{"compound": "zircon-type HfSiO4", "system": "substitutional nickel on the hafnium site (NiHf), charge 0, spin 1, about C1 symmetry, nucleus: Ni with 6 O at 2.02 to 2.21 Å, part of the defect and with the most spin", "method": "PBEsol on HSE06 geometries", "remark": "transition-metal guests' couplings missed their lab check; much of the isotropic part may be the PAW potential's error; the orbital term is left out, and may be large", "isotropic ⁶¹Ni hyperfine interaction [MHz]": 59.1}
{"compound": "alpha-Al2O3", "space_group": "R-3c", "system": "substitutional nickel on the aluminum site (NiAl), charge -1, spin 1, about C3 symmetry, nucleus: Ni with 6 O at 1.98 to 2.07 Å, part of the defect and with the most spin", "method": "PBEsol on HSE06 geometries", "remark": "transition-metal guests' couplings missed their lab check; much of the isotropic part may be the PAW potential's error; the orbital term is left out, and may be large", "isotropic ⁶¹Ni hyperfine interaction [MHz]": 58.4}
{"compound": "rocksalt MgO", "system": "substitutional nickel on the magnesium site (NiMg), charge +1, spin 1/2, about D4h symmetry, nucleus: Ni with 6 O at 1.94 to 2.13 Å, part of the defect and with the most spin", "method": "r2SCAN on HSE06 geometries", "remark": "transition-metal guests' couplings missed their lab check; much of the isotropic part may be the PAW potential's error; the orbital term is left out, and may be large", "isotropic ⁶¹Ni hyperfine interaction [MHz]": 44.5}